Computed values

- ZnBeS2 [Pna2_1]: r2SCAN+rVV10 enthalpy of formation -1.09 eV per atom
- copper(II) sulfide [R-3m]: r²SCAN enthalpy of formation -0.29 eV per atom [lab value: CuS (P63/mmc): formation enthalpy = -0.2754 eV/atom (298 K)]
- YRhP [P2_13]: r²SCAN enthalpy of formation -1.39 eV per atom
- bowieite (rhodium(III) sulfide): r²SCAN enthalpy of formation -0.63 eV per atom [lab value: formation enthalpy = -262.8 kJ/mol (298 K)]
- V-phase Ti4Ni4Si7: r²SCAN enthalpy of formation -0.72 eV per atom
- inverse perovskite strontium lithium hydride: r2SCAN+rVV10 enthalpy of formation -0.63 eV per atom
- zinc hexafluorozirconate [R-3]: BEEF-vdW enthalpy of formation -3.32 eV per atom
- BaRu2GeAs [I4mm]: r²SCAN enthalpy of formation -0.66 eV per atom